First-principles data

* CuInP2S6-type monolayer of CuBiP2Se6 in its polar form, taken dipole up, perpendicular applied field D/ε0, positive when pointing up, clamped-ion: PBEsol (remark: not checked against measurements) frozen-ion polarizability normal to the layers per area divided by the vacuum permittivity ε_0 (slope of potential jump vs. field) 5.64 Å